DFT results

We ran DFT-r2SCAN on Ca3IrAg2 intermetallic (No. 65) and found that its density of states at the Fermi level is 0.35 per eV per atom.

When Ti4Ta2WMo2 intermetallic (No. 2) is calculated with DFT-r2SCAN, the density of states at the Fermi level is 0.94 per eV per atom.

When VW2Al intermetallic (No. 40) is calculated with DFT-r2SCAN, the density of states at the Fermi level is 0.42 per eV per atom.

When strontium gold phosphide (Sr6Au5P) (No. 71) is calculated with DFT-r2SCAN, the density of states at the Fermi level is 0.47 per eV per atom.